Computed values

According to DFT-r2SCAN, YScRuIn (P4mm) has a nearest-neighbour Sc–Ru distance of 2.77 Å, a nearest-neighbour Y–Ru distance of 2.97 Å and a nearest-neighbour Sc–In distance of 3.09 Å.

At the r2SCAN+U level, Ni5(SeO3)4Cl2 (P-1) shows a nearest-neighbour Se–O distance of 1.66 Å, a nearest-neighbour Ni–O distance of 2.00 Å and a nearest-neighbour Ni–Cl distance of 2.33 Å.

At the DFT-r2SCAN level, SrRuSn4 (I4/mcm) shows a nearest-neighbour Ru–Sn distance of 2.81 Å and a nearest-neighbour Sr–Sn distance of 3.44 Å.

According to DFT-r2SCAN, Ba2Pd5Sb (I4mm) has a nearest-neighbour Pd–Sb distance of 2.59 Å and a nearest-neighbour Ba–Pd distance of 3.20 Å.

At the DFT-r2SCAN level, TiCo6Si6 (P6/mmm) shows a nearest-neighbour Co–Si distance of 2.31 Å, a first-neighbor distance r(Si–Si) of 2.38 Å and a nearest-neighbour Ti–Si distance of 2.52 Å.

According to r2SCAN+rVV10, NaHg2InS4 (I-42m) has a nearest-neighbour In–S distance of 2.46 Å, a nearest-neighbour Hg–S distance of 2.57 Å and a nearest-neighbour Na–S distance of 2.68 Å.

At the r2SCAN+rVV10 level, Rb2Ca2US6 (C2/m) shows a nearest-neighbour U–S distance of 2.56 Å, a nearest-neighbour Ca–S distance of 2.82 Å and a nearest-neighbour Rb–S distance of 3.30 Å.

According to DFT-r2SCAN, WSb2O6 (P-1) has a nearest-neighbour W–O distance of 1.79 Å and a nearest-neighbour Sb–O distance of 1.99 Å.

According to DFT-r2SCAN, LaRu2AsP (I4mm) has a nearest-neighbour Ru–P distance of 2.31 Å, a nearest-neighbour Ru–As distance of 2.43 Å and a nearest-neighbour La–As distance of 3.27 Å.

According to DFT-r2SCAN, Ba4Pa3VO12 (Im-3m) has a nearest-neighbour Pa–O distance of 2.16 Å, a nearest-neighbour V–O distance of 2.21 Å and a nearest-neighbour Ba–O distance of 3.09 Å.

According to r2SCAN+rVV10, Rb2PaU2Se6 (C2/m) has a nearest-neighbour Pa–Se distance of 2.88 Å, a nearest-neighbour U–Se distance of 2.94 Å and a nearest-neighbour Rb–Se distance of 3.44 Å.

At the DFT-r2SCAN level, Cs2RhF6 (I4/mmm) shows a nearest-neighbour Rh–F distance of 1.90 Å and a nearest-neighbour Cs–F distance of 3.15 Å.

According to r2SCAN+rVV10, C10H7O5W (P-1) has a nearest-neighbour H–C distance of 1.08 Å, a nearest-neighbour C–O distance of 1.15 Å, a first-neighbor distance r(C–C) of 1.42 Å and a nearest-neighbour W–C distance of 1.95 Å.

According to DFT-r2SCAN, Mg3In2Al (Cmmm) has a nearest-neighbour Mg–In distance of 3.05 Å and a nearest-neighbour Mg–Al distance of 3.08 Å.

At the r2SCAN+U+rVV10 level, Rb3NaMnCl6 (R-3m) shows a nearest-neighbour Mn–Cl distance of 2.57 Å, a nearest-neighbour Na–Cl distance of 2.76 Å and a nearest-neighbour Rb–Cl distance of 3.19 Å.

At the r2SCAN+rVV10 level, Li2AgPaCl8 (P-1) shows a nearest-neighbour Li–Cl distance of 2.32 Å, a nearest-neighbour Ag–Cl distance of 2.48 Å and a nearest-neighbour Pa–Cl distance of 2.52 Å.

According to DFT-r2SCAN, AgOs(PO4)2 (C2/m) has a nearest-neighbour P–O distance of 1.48 Å, a nearest-neighbour Os–O distance of 1.93 Å and a nearest-neighbour Ag–O distance of 2.17 Å.

At the DFT-r2SCAN level, Y5Ir4In (P4/mmm) shows a nearest-neighbour Y–Ir distance of 2.92 Å and a first-neighbor distance r(In–In) of 3.36 Å.

According to r2SCAN+rVV10, C14H10ClNO3S (P-1) has a nearest-neighbour C–H distance of 1.08 Å, a nearest-neighbour C–O distance of 1.22 Å, a first-neighbor distance r(C–C) of 1.38 Å, a nearest-neighbour C–N distance of 1.38 Å, a nearest-neighbour O–S distance of 1.44 Å and a nearest-neighbour C–Cl distance of 1.74 Å.

According to r2SCAN+rVV10, KCe2AgSe4 (Cmcm) has a nearest-neighbour Ag–Se distance of 2.62 Å, a nearest-neighbour Ce–Se distance of 2.97 Å and a nearest-neighbour K–Se distance of 3.25 Å.

At the DFT-r2SCAN level, VPd6Au2 (P-62m) shows a nearest-neighbour V–Pd distance of 2.57 Å and a nearest-neighbour Pd–Au distance of 2.74 Å.

At the DFT-r2SCAN level, KAcTe2O8 (C2/m) shows a nearest-neighbour Te–O distance of 1.82 Å, a nearest-neighbour Ac–O distance of 2.46 Å and a nearest-neighbour K–O distance of 2.77 Å.

According to r2SCAN+rVV10, Cs4ZnSb2 (R-3m) has a nearest-neighbour Zn–Sb distance of 2.47 Å, a nearest-neighbour Cs–Sb distance of 3.80 Å and a nearest-neighbour Cs–Zn distance of 3.87 Å.

According to r2SCAN+rVV10, RaSr2Se3 (P-3m1) has a nearest-neighbour Sr–Se distance of 3.15 Å and a nearest-neighbour Ra–Se distance of 3.34 Å.

At the DFT-r2SCAN level, Cu7Ge (Fm-3m) shows a first-neighbor distance r(Cu–Cu) of 2.56 Å and a nearest-neighbour Cu–Ge distance of 2.56 Å.

At the DFT-r2SCAN level, Y3RhIr2Zn2In (Amm2) shows a nearest-neighbour Rh–Zn distance of 2.65 Å, a nearest-neighbour Rh–In distance of 2.69 Å, a nearest-neighbour Ir–Zn distance of 2.73 Å, a nearest-neighbour Y–Rh distance of 2.80 Å and a nearest-neighbour Y–Ir distance of 2.88 Å.

At the r2SCAN+U+rVV10 level, Mn2VO9 (P21) shows a nearest-neighbour Mn–O distance of 1.56 Å and a nearest-neighbour V–O distance of 1.56 Å.

At the DFT-r2SCAN level, WFe3 (Immm) shows a first-neighbor distance r(Fe–Fe) of 2.50 Å and a nearest-neighbour W–Fe distance of 2.54 Å.

At the DFT-r2SCAN level, KLuBeF6 (P2_1/m) shows a nearest-neighbour Be–F distance of 1.53 Å, a nearest-neighbour Lu–F distance of 2.20 Å and a nearest-neighbour K–F distance of 2.72 Å.

At the DFT-r2SCAN level, Sc2Mo3Si4 (P2_1/c) shows a first-neighbor distance r(Si–Si) of 2.44 Å, a nearest-neighbour Mo–Si distance of 2.49 Å and a nearest-neighbour Sc–Si distance of 2.70 Å.

At the DFT-r2SCAN level, Cu2NpSb2O4Se2 (C2/m) shows a nearest-neighbour Sb–O distance of 2.03 Å, a nearest-neighbour Np–O distance of 2.31 Å and a nearest-neighbour Cu–Se distance of 2.49 Å.

At the DFT-r2SCAN level, V2Mn2Fe2GeSi (P-4m2) shows a nearest-neighbour Fe–Si distance of 2.42 Å, a nearest-neighbour V–Fe distance of 2.42 Å, a nearest-neighbour V–Mn distance of 2.42 Å and a nearest-neighbour Mn–Ge distance of 2.45 Å.